## orthorhombic Pbca (antipolar) Hf0.5Zr0.5O2 doped with La at a 6.25% cation-site fraction and O-deficient through 1.56% compensating and 3.12% uncompensated O-site vacancies, zero stress, one Hf15Zr15La2O61 special quasirandom structure (SQS)
LDA results
remark: not checked against measurements
energy relative to the polar orthorhombic Pca2_1 phase: -8.9 meV per formula unit

## m-ZrO2 (space group P21/c) with substitutional Sc at 3.12% of cation sites and Cl at 1.56% of anion sites, zero stress, one Zr31ScO63Cl special quasirandom structure (SQS)
PBEsol results
remark: not checked against measurements
energy relative to the polar orthorhombic Pca2_1 phase: -50.8 meV per formula unit

## antipolar orthorhombic (Pbca) Hf0.75Zr0.25O2 with Al on 6.25% of the cation sites and compensating vacancies on 1.56% of the O sites, stress-free, one quasi-random Hf23Zr7Al2O63 cell
LDA results
remark: not checked against measurements
energy relative to the polar orthorhombic Pca2_1 phase: -4.5 meV per formula unit

## tetragonal polymorph of ZrO2 (P42/nmc) with 3.12% of its cation sites taken by Ba and 3.12% by Mo, zero stress, one Zr30BaMoO64 special quasirandom structure (SQS)
r2SCAN+rVV10 results
remark: this method missed its lab check
energy relative to the polar orthorhombic Pca2_1 phase: 0.5 meV per formula unit